Computed values

Calculations on interstitial hydrogen in amorphous indium titanium oxide (In:Ti = 5:1) (155-atom sample no. 4, Fermi level at the conduction band minimum, against ½H2) with r2SCAN (remark: a learned potential made the glass; not checked against measurements) yield a formation energy of the most favorable site in the +1 charge state of -0.89 eV and a formation energy E_f at the most favorable site for charge -1, with the -1 state restricted to the hydride of 0.93 eV.